Calculated properties

Cl-modified MgO(100) (O → 2 Cl, 0.7 per nm²), initially bare, recoil ejection of MgCl from the surface, outward-normal kick to the whole MgCl group incl. shared ligands, 4 Mg-O and 3 Cl-Mg bonds to the surface, Mg 2.45 Å below the highest atom, 1.41 nm² cell, 0 K; r²SCAN; mean magnesium-oxygen bond length to the surface before the kick 2.06 Å; mean chlorine-magnesium bond length to the surface before the kick 2.55 Å; Mg–Cl distance inside the group before the recoil kick 2.55 Å; net charge of the group from Bader analysis before the impulse 0.78 e; pre-kick Bader charge of the kicked Mg 1.67 e; average QTAIM charge of the Mg atoms directly bonded to it before the impulse 1.67 e